Calculated properties

Task: estimate the LAK on r2SCAN geometries result for an O atom (bonded to 3 In and 1 Ga at 1.91 to 2.34 Å) in InGaZnO₄ (amorphous) (non-defective cell, melt-quench realization 8) (remark: such values missed their lab check; a learned potential made the glass).
Answer: oxygen-17 quadrupolar coupling C_Q 3.20 MHz